Q: What does r2SCAN+rVV10 give for N2 on clean GaAs(110) (coverage 0.74 per nm², intact)?
A: The deformation energy of the surface is 0.00 eV, the deformation energy of the adsorbate is 0.00 eV, the interaction energy of the deformed adsorbate and surface is -0.18 eV, the nonlocal dispersion term of the adsorption energy is -0.10 eV, the zero-point energy change on adsorption is 0.02 eV and the highest harmonic wavenumber of the adsorbate is 2417 cm-1.